Calculated properties

Q: What does r2SCAN meta-GGA give for a Ga atom (bonded to 5 O at 1.86 to 2.09 Å) in In-Ga-Zn oxide (amorphous, 1:4:1 metal atomic ratio) (no defects, quench #8) (remark: such values missed their lab check; a learned potential made the glass)?
A: The ⁷¹Ga C_Q is 14.5 MHz and the electric field gradient asymmetry parameter is 0.60.

Task: estimate the HSE06 on r2SCAN geometries result for a Ga atom (bonded to 4 O at 1.83 to 1.86 Å) in In-Ga-Zn oxide (amorphous, 1:3:2 metal atomic ratio) (no defects, quench #8) (remark: such values missed their lab check; a learned potential made the glass).
Answer: ⁷¹Ga C_Q 11.1 MHz

Task: estimate the HSE06 on r2SCAN geometries result for a Ga atom (bonded to 4 O at 1.83 to 1.88 Å) (the 3rd highest in coupling of 3 such) in a-GaZnO (Ga:Zn = 1:1) (no defects, quench #6) (remark: such values missed their lab check; a learned potential made the glass).
Answer: ⁷¹Ga C_Q -18.1 MHz

Q: What does LAK on r2SCAN geometries give for a Ga atom (bonded to 4 O and 1 H; to 5 O without the defect; 1.75 Å from the defect) at an O vacancy holding two H (charge +2; as one H on metal and a hydroxyl; the missing O was bonded to 2 Ga and 1 Zn; nearest metals Ga at 1.8 Å, Ga at 1.9 Å, Zn at 3.2 Å, Ga at 3.4 Å and Ga at 3.5 Å) in a-GaZnO (Ga:Zn = 2:1) (remark: such values missed their lab check; a learned potential made the glass)?
A: The ⁷¹Ga C_Q is 16.8 MHz.

Q: What does r2SCAN meta-GGA give for a Ga atom (bonded to 5 O; 3.84 Å from the defect) at an O vacancy holding one H (charge -1; as H on metal; the missing O was bonded to 2 Ga and 1 Zn; nearest metals Ga at 1.4 Å, Ga at 1.8 Å, Zn at 2.8 Å, Ga at 3.2 Å and Ga at 3.3 Å) in a-GaZnO (Ga:Zn = 5:1) (remark: such values missed their lab check; a learned potential made the glass; metals trap two of the electrons)?
A: The ⁷¹Ga C_Q is -10.7 MHz and the electric field gradient asymmetry parameter is 0.19.

Task: estimate the LAK on r2SCAN geometries result for a Ga atom (neighbours O at 1.90, 1.90, 1.95 and 2.05 Å; H at 1.66 Å; nearest metal Ga at 2.86 Å; 1.66 Å from the defect) at an O vacancy holding two H (charge 0; as two H on metals; the missing O was bonded to 3 Ga; nearest metals Ga at 2.0 Å, Ga at 2.1 Å, Ga at 2.5 Å, Ga at 3.4 Å and In at 3.5 Å) in a-InGaO (In:Ga = 1:5) (remark: such values missed their lab check; a learned potential made the glass; the sign means little, as η is near 1).
Answer: ⁷¹Ga C_Q 10.6 MHz and electric field gradient asymmetry parameter 0.98

Q: What does HSE06 on r2SCAN geometries give for a Ga atom (bonded to 6 O; 3.41 Å from the defect) at an O vacancy holding one H (charge -1; as H on metal; the missing O was bonded to 2 In and 1 Ga; nearest metals Ga at 1.5 Å, In at 2.0 Å, In at 2.6 Å, In at 3.2 Å and Ga at 3.2 Å) in amorphous In-Ga oxide (In:Ga = 2:1) (remark: such values missed their lab check; a learned potential made the glass; it may ionize in a larger cell; metals trap two of the electrons, and in HSE06 such forms are almost never as stable as charge +1; the sign means little, as η is near 1)?
A: The ⁷¹Ga C_Q is 13.2 MHz.

Q: What does HSE06 on r2SCAN geometries give for a Ga atom (bonded to 4 O; 3.50 Å from the defect) at interstitial H (charge -1; as H on metal; nearest metals Zn at 1.6 Å, Zn at 1.9 Å, Zn at 2.7 Å, Ga at 2.9 Å and Zn at 3.3 Å) in In-Ga-Zn oxide (amorphous, 1:3:6 metal atomic ratio) (remark: such values missed their lab check; a learned potential made the glass; usually not the lowest form at this charge; includes a lasting rearrangement of the glass)?
A: The ⁷¹Ga C_Q is 17.7 MHz.

Task: estimate the LAK on r2SCAN geometries result for a Ga atom (bonded to 4 O; 3.55 Å from the defect) at an O vacancy (charge +2; the missing O was bonded to 1 In and 2 Ga; nearest metals Ga at 1.9 Å, Ga at 2.3 Å, In at 2.5 Å, In at 3.0 Å and Ga at 3.2 Å) in amorphous In-Ga-Zn oxide (In:Ga:Zn = 2:3:1) (remark: such values missed their lab check; a learned potential made the glass).
Answer: ⁷¹Ga C_Q -19.0 MHz

Q: What does r2SCAN meta-GGA give for a Ga atom (bonded to 4 O at 1.80 to 2.00 Å) in amorphous InGaZnO4 (cooled at 3 K/ps) (defect-free, quenched sample 6) (remark: such values missed their lab check; a learned potential made the glass)?
A: The ⁷¹Ga C_Q is 24.0 MHz and the electric field gradient asymmetry parameter is 0.71.

Q: What does LAK on r2SCAN geometries give for a Ga atom (bonded to 4 O; 2.03 Å from the defect) at an O vacancy (charge +2; the missing O was bonded to 3 Ga; nearest metals Ga at 1.6 Å, Ga at 2.0 Å, Ga at 2.1 Å, Ga at 3.6 Å and Ga at 3.6 Å) in amorphous Ga2O3 (remark: such values missed their lab check; a learned potential made the glass; includes a lasting rearrangement of the glass)?
A: The ⁷¹Ga C_Q is -17.2 MHz.

Q: What does r2SCAN meta-GGA give for a Ga atom (bonded to 5 O; to 4 O without the defect; 2.36 Å from the defect) at interstitial H (charge -1; as a hydroxyl; nearest metals Ga at 2.4 Å, Ga at 2.5 Å, Zn at 2.5 Å, In at 2.7 Å and In at 2.7 Å) in In-Ga-Zn oxide (amorphous, 3:2:1 metal atomic ratio) (remark: such values missed their lab check; a learned potential made the glass; it may ionize in a larger cell; metals trap two of the electrons, and in HSE06 such forms are almost never as stable as charge +1; the sign means little, as η is near 1)?
A: The ⁷¹Ga C_Q is -29.0 MHz and the electric field gradient asymmetry parameter is 0.93.

Task: estimate the LAK on r2SCAN geometries result for a Ga atom (bonded to 4 O; 3.05 Å from the defect) at an O vacancy holding one H (charge +1; as H on metal; the missing O was bonded to 1 In and 2 Zn; nearest metals Zn at 1.9 Å, In at 1.9 Å, Zn at 1.9 Å, Ga at 3.5 Å and Ga at 3.7 Å) in In-Ga-Zn oxide (amorphous, 1:2:1 metal atomic ratio) (remark: such values missed their lab check; a learned potential made the glass; includes a lasting rearrangement of the glass; the sign means little, as η is near 1).
Answer: ⁷¹Ga C_Q -20.2 MHz

Q: What does r2SCAN meta-GGA give for a Ga atom (bonded to 4 O; 3.89 Å from the defect) at interstitial H (charge -1; as H on metal; nearest metals Ga at 1.7 Å, In at 1.9 Å, In at 2.4 Å, Ga at 2.9 Å and Ga at 3.4 Å) in amorphous In-Ga oxide (In:Ga = 1:2) (remark: such values missed their lab check; a learned potential made the glass; usually not the lowest form at this charge; the sign means little, as η is near 1)?
A: The ⁷¹Ga C_Q is 11.8 MHz and the electric field gradient asymmetry parameter is 1.

Task: estimate the LAK on r2SCAN geometries result for a Ga atom (bonded to 5 O; 3.54 Å from the defect) at an O vacancy (charge 0; the missing O was bonded to 3 Ga; nearest metals Ga at 1.5 Å, Ga at 1.6 Å, Ga at 2.4 Å, In at 3.4 Å and Ga at 3.4 Å) in a-InGaO (In:Ga = 1:1) (remark: such values missed their lab check; a learned potential made the glass).
Answer: ⁷¹Ga C_Q -27.9 MHz